First-principles data

Ni6GeSi (space group P4/mmm), -1% biaxial strain in the (001) plane / DFT (PBEsol) (remark: doubtful: the average over energy may be far from the value at the Fermi level itself, and can even change the other way) / mean density of states in a window of roughly ±0.2 eV centred on E_F: 0.454 states/eV per atom
trigonal InAl2N3 (space group P3m1), -3% axial strain in the [1-100] direction / HSE06@PBE / calculated band gap: 1.47 eV
LiTiZr2 (space group Pmm2), at 6 GPa / DFT (PBEsol) / cell volume per atom: 18.3 Å³ per atom
tetragonal Hf2Ni2Sn (space group P4/mbm) / SevenNet-0 (machine-learned potential) / E_form: -0.59 eV per atom
rock-salt TiC, -1% axial strain in the [001] direction / GFN1-xTB (tight binding) / lowest optical phonon frequency at Γ (imaginary shown as negative): 371.8 cm^-1
monoclinic Sc4InAlN6 (space group C2/m), -1% axial strain in the [001] direction / DFT (PBE) / longest center-to-vertex distance in the Sc coordination polyhedron: 2.305 angstrom / ⟨ε_⊥⟩: 0.219 %
cubic KLaZrRuO6 (space group F-43m) / vdW-DF-cx / calculated band gap: 0.00 eV
NbWS2Se2, sheet, +3% biaxial strain in its plane / DFT (PBEsol) / mean density of states in a window of roughly ±0.2 eV centred on E_F: 0.462 states/eV per atom / energy relative to the unstrained structure: 24.36 meV atom⁻¹ / mean in-plane 2D stress (positive = tensile): 4.043 N/m